Calculated properties

HSE06 hybrid DFT predicts that oxygen interstitial close to the amorphous Al$_2$O$_3$/amorphous In$_3$GaZn$_2$O$_8$ interface (2.8 Å into the amorphous In3GaZn2O8 from interface 1, bonded to 1 In + 1 O + 1 Zn at charge +2, bonded to 1 Al + 2 In + 1 Zn at charge -2, Fermi level at the VBM of amorphous In3GaZn2O8, against O2 molecules) (remark: one site in one model; its depth differs with its charge; not checked against measurements) has a defect formation energy in charge state -1 of 3.18 eV and a defect formation energy in charge state -2 of 3.92 eV. r2SCAN+rVV10 predicts that a loss peak (mostly the O-H stretch of OH bonded to Hf) in the infrared difference spectrum (after less before, reacting groups only, field normal to the surface, 20 cm-1 line width) of the step O-HfCl2(OH)* + H2O → O-HfCl(OH)2* + HCl (earlier: HfCl4 binds at O-H and loses Cl as HCl, then H2O replaces the grafted group's Cl with OH, releasing HCl) on SiO$_2$(101) (α-cristobalite, 4.9 single silanols/nm²) (1.6 nm² cell) (remark: such values missed their lab check in r2SCAN+rVV10; the product may have lower forms) has an ω$_{harm}$ of 3799 1/cm. HSE06 on r2SCAN geometries predicts that Cu on Zn's site at the S core of the 30° Shockley partial in ZnS [F-43m] (Burgers vector 1/6⟨112⟩, line along ⟨110⟩, glide plane (111), core structure: glide set, unreconstructed, one defect per 15.2 Å of line) (remark: the same calculation in r2SCAN missed its lab check in Si; includes the potential of a charged line, which depends on the cell) has a binding energy to the dislocation in charge state -1 (positive = attractive) of -0.31 eV. r2SCAN+rVV10 on r2SCAN geometries predicts that interstitial Rh in amorphous BN with sp²-hybridized bonding (Fermi level at mid-gap) (remark: not checked against measurements; the glass is a bond-switching model; no lower charge was tried; the guest binds to a flaw of the glass in some cells) has an equilibrium charge state of 0.00 e. HISS predicts that a Ge-centred dangling bond with Si₂Ge back-bonds near the SiO$_2$/Si$_{0.25}$Ge$_{0.75}$(001) interface with Si$_{0.25}$Ge$_{0.75}$ at its own relaxed lattice constant (0.9 Å into the Si0.25Ge0.75 from interface 1, total charge 0, reaction: Ge• + HF → Ge-F + H) (remark: one path at one site in one model; the released atom ends up bonded, not free; an end point may not be fully relaxed; the products have a lower arrangement; not checked against measurements) has an activation energy of the reverse reaction of 1.06 eV and an energy difference between final and initial states, E$_f$ − E$_i$ of 0.46 eV. rev-vdW-DF2 gives the reaction AlI3* → AlI2* + I* on Al/Co-terminated CoAl(110) precovered with 6.6 Cl per nm² (0.91 nm² cell) (remark: this method missed its lab check on clean surfaces' barriers; the layer rearranges into a higher form than its reference, and a lower one may exist; the saddle has no imaginary mode on a rigid slab) an activation energy from the adsorbed reactant of 0.86 eV. r2SCAN+rVV10 predicts that Sc-doped polar orthorhombic Hf$_{0.75}$Zr$_{0.25}$O$_2$ (Pca2₁) with Sc on 12.5% of cation sites and charge-compensating vacancies on 3.12% of O sites (stress-free, one quasi-random Hf21Zr7Sc4O62 cell) (remark: not checked against measurements) has a Hill-averaged bulk modulus of 216 GPa and an arithmetic mean of the Voigt and Reuss shear moduli of 92 GPa. PBEsol ΔSCF on r2SCAN+rVV10 geometries gives a C atom (bonded to H and 2 C; C-C 1.41 to 1.42 Å) of intact adsorbed Pt(MeCp)Me3 on OH-terminated amorphous InGaZnO$_4$ (6.9 OH nm⁻²) (coverage 0.86 per nm²) (remark: its lab check passed, but had no case like this; one small patch, and a learned potential made the glass; the surface is metastable, as it has a lower form; partly dissociated, with a bond stretched by over 18%; a bond of the surface opens) an E$_B$(C 1s) (adsorbate-free surface E$_{vac}$ = 0, calibrated to one experimental line) of 288.91 eV. HSE06 hybrid DFT gives Pt on Ti's site in rutile TiO2 [P42/mnm] (net spin 0 μB at charge 0 and 1 μB at charge -1) (remark: depends on the cell's size; the host also self-traps holes; such energies were too low in their lab check) an E$_{em}$ for hole capture at q = -1 (vertical, if radiative) of 2.06 eV. LAK gives La on Al's site in a stack of amorphous Al2O3 between Ru(0001) electrodes (4.1 Å from the electrode's outer plane at interface 1, in the amorphous Al2O3, at a site bonded to 5 O, 10.5×10¹³ per cm²) (remark: one site in one model; the defect moves or rebonds away from this site) a Bader electron transfer from the defect to the electrode of -0.01 and a Bader charge of the La atom of 2.18 e. DFT-LDA predicts that anatase-phase TiO$_2$ in which 1 B and 1 Ta replace Ti atoms in a cell of 16 formula units (lowest arrangement found, stress-free, space group P1, the ideal anatase cell's axes a ≤ b) (remark: the same calculation in r2SCAN+rVV10 missed its lab check; the cell is polar, so this may be a frozen ferroelectric's response) has a soft-mode frequency ω$_s$ in the a direction of 258 1/cm, a frequency of the b-polarised soft phonon of 254 1/cm, a soft-mode wavenumber along c of 341 1/cm, a proportion of the ionic dielectric response along a arising from the soft phonon of 0.22, a relative contribution of the soft mode to the lattice dielectric constant along b of 0.30 and a Δε$_{soft}$/ε$_{ion}$ along c of 0.28. HSE06 hybrid DFT predicts that S on O's site next to Sc on Hf's site in monoclinic HfO2 [P21/c] (charge 0, spin 1/2, on the O site with 3 Hf at a mean 2.08 Å, about C1 symmetry, nucleus: Sc with 6 O at 2.06 to 2.39 Å and 1 S at 2.41 Å, part of the defect, 2.41 Å from the atom with the most spin) (remark: transition-metal guests' couplings missed their lab check; this charge is never the stable one) has a ⁴⁵Sc principal hyperfine coupling constant (smallest in magnitude) of 6.06 MHz, an intermediate-magnitude principal value of the ⁴⁵Sc hyperfine tensor of 6.78 MHz, a largest-magnitude principal ⁴⁵Sc HFCC of 20.9 MHz and a core contribution to the ⁴⁵Sc Fermi contact term of -1.80 MHz. rev-vdW-DF2 gives Al(Me-amd)Cl$_2$/Ni$_2$Al$_3$(10-11) (Al-terminated) (Me-amd: N,N'-dimethylacetamidinate) (remark: this method missed its lab check) an energy of adsorption (negative = exothermic) of -2.71 eV and a formation energy relative to Al(s), CH$_4$(g), NH$_3$(g), HCl(g) and H$_2$(g) of -1.77 eV. r2SCAN meta-GGA predicts that cleavage through a sheet of Pt on Ir sites in the (111) plane of Ir [Fm-3m] (3.91 Pt per nm² or 1 per 4 primitive cells of the plane, neutral cell, cut between atomic planes 2.22 Å apart) (remark: this method missed its lab check) has a change in relaxed work of separation per Pt atom (bulk-to-surface segregation energy, negative if embrittling) of -0.59 eV and a relative change in relaxed W$_{sep}$ vs. the pure crystal of -7.3 %. DFT (PBEsol) gives the band of the umbrella of CH3 bonded to N (mixed with the antisymmetric deformation of CH3 bonded to N; 6 modes per cell) at the reacting site after the step HfCp(NMe2)3 → Hf(C5H5)(NMe2)2* + NMe2* on unpassivated Si(100) reconstructed into asymmetric dimers with p(2×2) periodicity (1.2 nm² cell) (remark: the product may have lower forms) an intensity-weighted band center in the harmonic approximation of 1347 1/cm. ωB97M-V//ωB97X-D3(BJ) gives the gas-phase ion-pair formation e⁻ + SbH(NEtMe)2 → SbH(NEtMe)⁻ + NEtMe⁺ (rearranged) + e⁻ (remark: not checked against measurements) a reaction threshold energy from thermochemistry at 0 K of 6.15 eV. RPBE on rescaled rev-vdW-DF2 geometries predicts that F diffusion toward the bulk at the N-terminated (10-11) face of ε-phase TaN (1.2 F atoms/nm², from its most stable site on the surface to that up to 2.15 Å deep) (remark: not checked against measurements; the saddle leads to a state with a displaced host atom) has an overall energy barrier without zero-point correction of 5.12 eV. transition-state theory with Eckart tunneling on CCSD(T)//ωB97X-D3(BJ) gives the gas-phase formation of GeCl$_2$(OH)$_2$ and HCl from GeCl$_3$OH and H$_2$O by protonolysis (remark: the same calculation in ωB97M-V missed its lab check on rates; its basis overbinds saddles with such heavy atoms, so the barrier is probably too low) a log10(k$_∞$/cm³ molecule⁻¹ s⁻¹) at 100 °C of -25.2, a log10(k$_∞$/cm³ molecule⁻¹ s⁻¹) at 200 °C of -22.9, a log10(k$_∞$/cm³ molecule⁻¹ s⁻¹) at 300 °C of -21.4 and a log10(k$_∞$/cm³ molecule⁻¹ s⁻¹) at 400 °C of -20.3. DD-PBE0 on r2SCAN geometries predicts that an Mo atom dissolved interstitially in amorphous TiSi$_2$O$_6$ (charge 0, mean over cells) (remark: not checked against measurements; a learned potential made the glass; charge or spin leaves the guest in some cells; an electronic state is unsure) has an energy barrier to migrate 10 Å from the most stable site of 2.66 eV. ωB97M-V/SMD//B3LYP-D4 with no outer waters gives the [Zn(C$_2$H$_8$N$_2$)$_3$]2+ cation in aqueous media (octahedral, singlet, ligand bound by 6 amine N; ligand, in any protonation state: ethylenediamine) an intrinsic atomic orbital partial charge on zinc of 1.50 e, a mean intrinsic atomic orbital charge per ethylenediamine ligand of 0.17 e and a q$_{IAO}$(most positive H) of 0.322 e. RPBE on rescaled r2SCAN geometries gives one additional Br atom incorporated in an amorphous WSi$_2$ matrix (mean over cells, without zero-point energy) (remark: not checked against measurements; a site's energy may be too low, if the glass itself settled; a most stable site has a host atom moved to another place, and a lower one may have been missed; leaves out a cell with no converged saddle; for H in metallic glasses such barriers are mostly above the measured ones; a learned potential made the glass) an E$_a$ for diffusion of 3.64 eV. HSE06 hybrid DFT gives the Ca$_{\mathrm{Ga}}$–Zr$_{\mathrm{Ga}}$ center in beta-Ga$_2$O$_3$ [C2/m] (in its lowest form at each charge) (remark: not checked against measurements) a defect relaxation volume for q = 0 of 21.0 Å^3, a slope of the defect formation energy versus biaxial strain in the (001) plane (tensile positive) for charge state 0 of -350 meV/% and a ∂E$_{form}$/∂ε for [100] uniaxial loading with free lateral relaxation, tensile strain positive, charge 0 of -77 meV/%. HSE06 hybrid DFT gives Hg on Al's site in alpha-Al2O3 [R-3c] (charge 0, spin 1/2, about C1 symmetry, nucleus: O with 3 Al at 1.83 to 1.98 Å and 1 Hg at 2.05 Å, 4.13 Å from the atom with the most spin) a ¹⁷O HFC principal value A$_{ii}$ (lowest in magnitude) of -1.89 MHz, an intermediate-magnitude principal value of the ¹⁷O hyperfine tensor of -1.94 MHz, a largest-magnitude principal value of the ¹⁷O hyperfine tensor of -113 MHz and a core spin-polarisation contribution to A$_{iso}$(¹⁷O) of 30.8 MHz. r2SCAN meta-GGA predicts that MgAl$_2$O$_4$ [Fd-3m] (spinel structure, in tension along [100], other stresses relaxed) (remark: past the first instability in r2SCAN) has a strain energy at 17.5% tensile strain of 139.7 meV per atom, a strain energy at 20% tensile strain of 173.9 meV per atom, a strain energy at 22.5% tensile strain of 208.5 meV per atom, a strain energy at 25% tensile strain of 242.8 meV per atom and a strain energy at 27.5% tensile strain of 276.4 meV per atom. r2SCAN meta-GGA gives cleavage on the (010) plane of ZrO2 [P21/c] (baddeleyite structure, axes a < b < c, β = 99°, cut between atomic planes 0.08 Å apart, with O outermost on both sides) a cleavage stress σ at an opening of 1.05 Å (unrelaxed) of 31.2 GPa, a cleavage stress σ at an opening of 1.4 Å (unrelaxed) of 20.4 GPa, a cleavage stress σ at an opening of 1.9 Å (unrelaxed) of 9.91 GPa, a cleavage stress σ at an opening of 2.6 Å (unrelaxed) of 3.58 GPa and a cleavage stress σ at an opening of 3.6 Å (unrelaxed) of 0.86 GPa. r2SCAN meta-GGA gives dissolved Fe in OsAl [Pm-3m] (rich limits set by the pure elements or spontaneous vacancies, ignoring other compounds) (remark: this method missed its lab check) an Os-rich equilibrium activation enthalpy of diffusion via V_Al, with its most stable site as the zero of energy of 7.01 eV and an Al-rich equilibrium activation enthalpy of diffusion via V_Al, with its most stable site as the zero of energy of 9.35 eV. PBEsol ΔSCF on r2SCAN geometries gives an added N atom (bonded to 2 Mo at 1.90 to 2.54 Å and 2 Hf at 2.09 to 2.16 Å; 1.7 Å into the monoclinic HfO2(010) from the electrode's outer plane) at N on O's site (1.7 Å into the monoclinic HfO2(010) from the electrode's outer plane) in a stack of monoclinic HfO2(010) between Mo(110) electrodes with 5.6 more O per nm² (remark: atoms' shifts narrowly missed their lab check; one small model of the interface; the oxide's binding energies are probably too high) a N 1s XPS peak position in binding energy (E$_F$ = 0, calibrated to one measured peak) of 396.28 eV. RPBE//rev-vdW-DF2 gives CH$_3$CH$_2$OH* → CH$_3$CHOH* + H*, Rh(111), 2.5 Me-amd nm⁻² precoverage (1.57 nm² cell, Me-amd: N,N'-dimethylacetamidinate) (remark: the reactant is unbound in this method, so this means little) an activation energy from the adsorbed reactant of 1.08 eV. HSE06 on r2SCAN geometries gives an In atom (neighbours O at 2.09, 2.12, 2.12, 2.18 and 2.47 Å; nearest metal Ga at 3.00 Å; 5.31 Å from the defect) at an O vacancy holding one H (charge 0; as H on metal; the missing O was bonded to 1 In and 2 Ga; nearest metals Ga at 1.7 Å, In at 2.2 Å, Ga at 2.4 Å, Ga at 3.4 Å and Ga at 3.8 Å) in a-In–Ga–Zn–O with cation ratio In:Ga:Zn = 2:3:1 (remark: not checked against measurements; a learned potential made the glass; this method's Ga and In couplings were 30 to 70% too small in two measured radicals; the isotropic part lacks core polarization; this form is never the stable one in HSE06) an isotropic hyperfine constant A$_{iso}$ of ¹¹⁵In of 863 MHz, an A$_{min}$(¹¹⁵In) (hyperfine principal value of smallest magnitude) of 821 MHz, an intermediate-magnitude principal value of the ¹¹⁵In hyperfine tensor of 824 MHz and a principal value of A(¹¹⁵In) with the largest magnitude of 943 MHz. r2SCAN+rVV10 gives a shorted capacitor of polar (Pca21) Hf0.5Zr0.5O2 (001) between Mo(110) electrodes (8 cation planes thick, ordered alloy, bcc Mo strained to fit the film, abrupt single-domain model, polarization counted from cubic fluorite, with Pt in place of the metal of the electrode's first plane at its top interface, polarized toward the top interface, planes counted from the interface that the polarization points away from) (remark: not checked against measurements; an electrode reconstructed) an out-of-plane component of the cation–anion relative polar displacement for cation layer 2 of 0.33 angstrom, an out-of-plane component of the cation–anion relative polar displacement for cation layer 3 of 0.35 angstrom, an out-of-plane component of the cation–anion relative polar displacement for cation layer 4 of 0.35 angstrom, an out-of-plane component of the cation–anion relative polar displacement for cation layer 5 of 0.36 angstrom, an out-of-plane component of the cation–anion relative polar displacement for cation layer 6 of 0.37 angstrom and an out-of-plane component of the cation–anion relative polar displacement for cation layer 7 of 0.38 angstrom. r2SCAN meta-GGA predicts that a Zn atom (neighbours O at 2.01, 2.02, 2.03 and 2.07 Å; nearest metal Ga at 2.73 Å; 2.53 Å from the defect) at an O vacancy holding one H (charge 0; as H on metal; the missing O was bonded to 2 Ga and 1 Zn; nearest metals Ga at 1.7 Å, Ga at 1.9 Å, Zn at 2.6 Å, Ga at 3.0 Å and Ga at 3.2 Å) in a-In–Ga–Zn–O with cation ratio In:Ga:Zn = 1:2:1 (remark: a learned potential made the glass; it may ionize in a larger cell; this form is never the stable one in HSE06) has a s contribution to the local spin moment in the PAW sphere of 0.019 electrons, an α minus β p-electron population in the atom's PAW sphere of 0.020 electrons and a local d spin magnetization in the PAW sphere of 0.018 electrons. ωB97X-D3(BJ) gives the product complex of the gas-phase ligand exchange Ir(CH2CHCHCH2)Cp + Al(CH3)3 → Ir(CH2CHCHCH2)(CH3) + Al(CH3)2Cp (singlet) a S − ΣS(free reactants) at 298 K, 1 bar of -188.6 J/(mol K), an internuclear distance R(Ir–Al) of the additional bond between the two reactant fragments of 2.47 angstrom, an Ir–Al Mayer BO (additional inter-reactant bond) of 0.54 and a q$_{Hirshfeld}$ (first reactant fragment) of 0.18 e.